Q: What does r²SCAN give for V_Ag^0 (site 3 of 3) in Ag3In [C2/m] (32-atom cell)?
A: The average outward displacement of the defect's nearest neighbors is -0.039 angstrom and the maximum change in position of a host atom is 0.112 angstrom.

Task: estimate the r²SCAN result for Pt_Rh^0 in Ru2RhPt [P4mm] (32-atom cell).
Answer: average outward displacement of the defect's nearest neighbors 0.018 angstrom and maximum change in position of a host atom 0.027 angstrom

Task: estimate the r²SCAN result for Au_Y^0 in LaYAuZn [P4mm] (32-atom cell).
Answer: average outward displacement of the defect's nearest neighbors 0.064 angstrom and maximum change in position of a host atom 0.710 angstrom

Task: estimate the r²SCAN result for V_Ir^0 in WMoRu4Ir2 [Amm2] (32-atom cell).
Answer: average outward displacement of the defect's nearest neighbors -0.024 angstrom and maximum change in position of a host atom 0.054 angstrom

Task: estimate the r²SCAN result for V_Sc^0 (site 1 of 2) in YSc7N8 [Fm-3m] (32-atom cell).
Answer: average outward displacement of the defect's nearest neighbors 0.141 angstrom and maximum change in position of a host atom 0.142 angstrom

Task: estimate the r²SCAN result for V_O^0 (4-fold site) in NaSc2BiO6 [R3] (40-atom cell).
Answer: average outward displacement of the defect's nearest neighbors 0.210 angstrom and maximum change in position of a host atom 0.409 angstrom

Q: What does GGA-PBEsol give for Ge_Al^0 in Co6AlGe [P4/mmm] (32-atom cell)?
A: The average outward displacement of the defect's nearest neighbors is -0.034 angstrom and the maximum change in position of a host atom is 0.053 angstrom.

Q: What does r²SCAN give for V_Cl^0 in calcium nitride chloride [P6_3/mmc] (32-atom cell)?
A: The average outward displacement of the defect's nearest neighbors is -0.012 angstrom and the maximum change in position of a host atom is 0.013 angstrom.

Task: estimate the r²SCAN result for V_Ge^0 (next to 1 Si and 3 Sn) in GeSiCSn [Pm] (32-atom cell).
Answer: average outward displacement of the defect's nearest neighbors -0.150 angstrom and maximum change in position of a host atom 0.382 angstrom

Task: estimate the r²SCAN result for V_As^0 (site 2 of 5) in Al6As5Sb [P3m1] (48-atom cell).
Answer: average outward displacement of the defect's nearest neighbors -0.177 angstrom and maximum change in position of a host atom 0.431 angstrom

Q: What does r²SCAN give for Ca_Sc^0 in CaSc2In9 [P4/mmm] (24-atom cell)?
A: The average outward displacement of the defect's nearest neighbors is 0.038 angstrom and the maximum change in position of a host atom is 0.070 angstrom.

Q: What does r²SCAN+D3(BJ) give for a neutral Ta-on-Se antisite (next to 1 Sn and 2 Ta) in HfTa2SnSe8 [P2/m] (36-atom cell)?
A: The average outward displacement of the defect's nearest neighbors is -0.242 angstrom and the maximum change in position of a host atom is 1.293 angstrom.

Q: What does r²SCAN give for Mn_Po^0 in Ba2PoMnO6 [Fm-3m] (40-atom cell) (remark: not the ground state)?
A: The average outward displacement of the defect's nearest neighbors is -0.158 angstrom and the maximum change in position of a host atom is 0.158 angstrom.

Task: estimate the r²SCAN result for V_Mg^0 in MgSe2 [Pnnm] (24-atom cell).
Answer: average outward displacement of the defect's nearest neighbors -0.039 angstrom and maximum change in position of a host atom 0.104 angstrom

Q: What does r²SCAN give for a neutral Ca-on-Lu antisite in CaLu2O4 [Fd-3m] (28-atom cell)?
A: The average outward displacement of the defect's nearest neighbors is 0.102 angstrom and the maximum change in position of a host atom is 0.125 angstrom.

Task: estimate the r²SCAN result for Y_Fe^0 in Y3Fe4Si4 [I-43m] (33-atom cell).
Answer: average outward displacement of the defect's nearest neighbors 0.225 angstrom and maximum change in position of a host atom 0.597 angstrom

Q: What does r²SCAN give for V_C^0 (next to 4 Mo and 2 W) in WMo5C3 [Cm] (36-atom cell)?
A: The average outward displacement of the defect's nearest neighbors is -0.059 angstrom and the maximum change in position of a host atom is 0.082 angstrom.

Task: estimate the r²SCAN+D3(BJ) result for V_Se^0 (site 1 of 3) in Ga8TeSe3S4 [Pm] (32-atom cell).
Answer: average outward displacement of the defect's nearest neighbors -0.106 angstrom and maximum change in position of a host atom 0.391 angstrom

Task: estimate the r²SCAN result for a neutral C vacancy (site 2 of 3) in SiC [Imm2] (30-atom cell).
Answer: average outward displacement of the defect's nearest neighbors -0.277 angstrom and maximum change in position of a host atom 0.903 angstrom

Task: estimate the r²SCAN result for W_Ta^0 in TaWGeSi3 [P4mm] (24-atom cell).
Answer: average outward displacement of the defect's nearest neighbors -0.020 angstrom and maximum change in position of a host atom 0.029 angstrom

Q: What does r²SCAN give for a neutral Cu-on-Au antisite (site 5 of 5) in Au12Cu3Zn [P4/mmm] (32-atom cell)?
A: The average outward displacement of the defect's nearest neighbors is -0.058 angstrom and the maximum change in position of a host atom is 0.233 angstrom.

Task: estimate the r²SCAN result for V_As^0 (site 2 of 5) in In6Ga2P3As5 [P1] (32-atom cell).
Answer: average outward displacement of the defect's nearest neighbors -0.283 angstrom and maximum change in position of a host atom 0.760 angstrom

Q: What does r²SCAN give for V_Zr^0 (next to 6 N) in Hf3Zr2C2N3 [Cm] (30-atom cell)?
A: The average outward displacement of the defect's nearest neighbors is 0.129 angstrom and the maximum change in position of a host atom is 0.140 angstrom.

Q: What does r²SCAN give for Yb_Cu^0 in YbCu4Al8 [Immm] (26-atom cell)?
A: The average outward displacement of the defect's nearest neighbors is 0.128 angstrom and the maximum change in position of a host atom is 0.162 angstrom.

Task: estimate the GGA-PBEsol result for V_Fe^0 (site 3 of 6) in MnFe14Co [Cmmm] (32-atom cell).
Answer: average outward displacement of the defect's nearest neighbors -0.051 angstrom and maximum change in position of a host atom 0.071 angstrom

Q: What does r²SCAN+rVV10 give for Pt_Te^0 (site 1 of 2) in ordered PtSe1.2Te0.8 [P-1] (30-atom cell)?
A: The average outward displacement of the defect's nearest neighbors is -0.068 angstrom and the maximum change in position of a host atom is 0.123 angstrom.

Task: estimate the rev-vdW-DF2 result for W_V^0 (site 2 of 2) in TaWV2S8 [P3m1] (36-atom cell).
Answer: average outward displacement of the defect's nearest neighbors 0.037 angstrom and maximum change in position of a host atom 0.042 angstrom

Q: What does r²SCAN give for V_O^0 in Cu6BiO8 [Fm-3m] (30-atom cell)?
A: The average outward displacement of the defect's nearest neighbors is 0.065 angstrom and the maximum change in position of a host atom is 0.184 angstrom.

Task: estimate the r²SCAN result for V_Nb^0 in Nb2Pd9Sb [P4/mmm] (24-atom cell).
Answer: average outward displacement of the defect's nearest neighbors -0.005 angstrom and maximum change in position of a host atom 0.328 angstrom

Q: What does r²SCAN give for V_O^0 (next to 2 Cd, 2 Mg and 2 Zn) in Mg6CdZnO8 [Cmmm] (32-atom cell)?
A: The average outward displacement of the defect's nearest neighbors is -0.035 angstrom and the maximum change in position of a host atom is 0.293 angstrom.

Q: What does r²SCAN give for Pb_Pd^0 in lead palladium oxide [Imma] (32-atom cell)?
A: The average outward displacement of the defect's nearest neighbors is 0.340 angstrom and the maximum change in position of a host atom is 0.380 angstrom.

Q: What does r²SCAN give for V_Y^0 in YRu2GeP [I4mm] (25-atom cell)?
A: The average outward displacement of the defect's nearest neighbors is 0.004 angstrom and the maximum change in position of a host atom is 0.046 angstrom.